r²SCAN+rVV10 run on C6H10Br2Cl2CuN8 (P21/c) finished: formation energy = -0.06 eV per atom
r2SCAN run on tetragonal cobalt iridium germanide CoIrGe4 (P4/mmm) finished: formation energy = -0.10 eV per atom
r²SCAN+U+rVV10 run on Tl3MnCl5 (I4/mcm) finished: formation energy = -1.31 eV per atom
r2SCAN run on tetragonal Zr5Ru4Cu intermetallic (P4/mmm) finished: formation energy = -0.59 eV per atom
r2SCAN run on tetragonal Mn5SiB2 (I4/mcm) finished: formation energy = -0.35 eV per atom
r2SCAN run on tetragonal Co2ZnAl intermetallic (P4/mmm) finished: formation energy = -0.20 eV per atom
r2SCAN run on triclinic vanadium technetium selenide VTc2Se4 (P1) finished: formation energy = -0.73 eV per atom
r2SCAN run on trigonal PbNiIO6 (P312) finished: formation energy = -0.79 eV per atom
r2SCAN run on trigonal lithium rhodium selenide LiRhSe2 (P-3m1) finished: formation energy = -0.87 eV per atom
r2SCAN run on MnPt2Cu (P4/mmm) finished: formation energy = -0.49 eV per atom
r2SCAN run on orthorhombic YPd3Au2 intermetallic (Cmmm) finished: formation energy = -0.65 eV per atom
r2SCAN run on TiTa5W6 (Immm) finished: formation energy = -0.06 eV per atom
r2SCAN run on orthorhombic Y6Rh2In intermetallic (Immm) finished: formation energy = -0.62 eV per atom
r2SCAN run on tetragonal Rh3Ir intermetallic (I4/mmm) finished: formation energy = -0.02 eV per atom
r2SCAN run on tetragonal Ni4Pt5 intermetallic (I4/mmm) finished: formation energy = -0.09 eV per atom
r²SCAN+rVV10 run on trigonal yttrium bismuth antimonide Y3Bi2Sb (P-3m1) finished: formation energy = -1.23 eV per atom
r2SCAN run on orthorhombic Y4Au3Zn intermetallic (Pmm2) finished: formation energy = -0.80 eV per atom
r2SCAN run on Mn2Cu (P-1) finished: formation energy = -0.06 eV per atom
r2SCAN run on Hf3Ti4Sn2 (C2/m) finished: formation energy = -0.23 eV per atom
r2SCAN run on rhombohedral sodium terbium zirconium sulfide Na3Tb3ZrS8 (R-3m) finished: formation energy = -2.07 eV per atom
r²SCAN+rVV10 run on monoclinic C20H14Br2 (P21/c) finished: formation energy = -0.01 eV per atom
r2SCAN run on tetragonal Pt5InGa intermetallic (P4/mmm) finished: formation energy = -0.43 eV per atom
r²SCAN+rVV10 run on La2CBr2 (R-3m) finished: formation energy = -1.39 eV per atom
r2SCAN run on monoclinic K3La(AsO4)2 (P21) finished: formation energy = -2.23 eV per atom